Computed values

Ni3LaO6 in C2/m; r2SCAN+U; G-modulus: 62 GPa; Young's modulus E: 160 GPa
AgMnO4 in I41/a; DFT-r2SCAN; G-modulus: 13 GPa; Young's modulus E: 36 GPa
VTiZnLiN4 in I-4; DFT-r2SCAN; G-modulus: 59 GPa; Young's modulus E: 155 GPa
GaFe7Ba8Si4O28 in P1; r2SCAN+U; G-modulus: 32 GPa; Young's modulus E: 84 GPa
Mn2As in P4/nmm; DFT-r2SCAN; G-modulus: 32 GPa; Young's modulus E: 83 GPa
Zr3CrSc3MgN8 in Pmmm; DFT-r2SCAN; G-modulus: 172 GPa; Young's modulus E: 414 GPa
Au3Pd2 in C2/m; DFT-PBEsol; G-modulus: 49 GPa; Young's modulus E: 136 GPa
Al2GaScO6 in Pna21; DFT-r2SCAN; G-modulus: 72 GPa; Young's modulus E: 190 GPa
LaCuSi2 in Cmcm; DFT-r2SCAN; G-modulus: 57 GPa; Young's modulus E: 144 GPa
In8Ag6Cu3Eu2 in R-3m; DFT-r2SCAN; G-modulus: 33 GPa; Young's modulus E: 86 GPa
Bi2Cs3Sb5 in P41; r2SCAN+rVV10; G-modulus: 4 GPa; Young's modulus E: 10 GPa
ZnLiGe2N4 in I-4; r2SCAN+rVV10; G-modulus: 47 GPa; Young's modulus E: 125 GPa
Pd4Lu5La3 in Pm; DFT-r2SCAN; G-modulus: 16 GPa; Young's modulus E: 44 GPa
BaSr3Si2O8 in P21; DFT-r2SCAN; G-modulus: 49 GPa; Young's modulus E: 124 GPa
Cu2ZrSc in Fm-3m; DFT-r2SCAN; G-modulus: 38 GPa; Young's modulus E: 103 GPa
RuFe2Te6 in P-31m; DFT-r2SCAN; G-modulus: 81 GPa; Young's modulus E: 192 GPa
CrNiO3 in P-1; r2SCAN+U; G-modulus: 100 GPa; Young's modulus E: 257 GPa
Os5Sc15C19 in P-1; r2SCAN+rVV10; G-modulus: 124 GPa; Young's modulus E: 309 GPa
CoNiPt in Ama2; DFT-r2SCAN; G-modulus: 58 GPa; Young's modulus E: 161 GPa
HfTa2 in P-3m1; r2SCAN+D4; G-modulus: 53 GPa; Young's modulus E: 144 GPa
orthorhombic CuGeO3 in Pmma; DFT-r2SCAN; G-modulus: 29 GPa; Young's modulus E: 72 GPa
SnZrCdS4 in Imma; r2SCAN+rVV10; G-modulus: 22 GPa; Young's modulus E: 59 GPa
GaSbTe in R-3m; r2SCAN+rVV10; G-modulus: 14 GPa; Young's modulus E: 35 GPa
In2Li in Immm; DFT-r2SCAN; G-modulus: 17 GPa; Young's modulus E: 44 GPa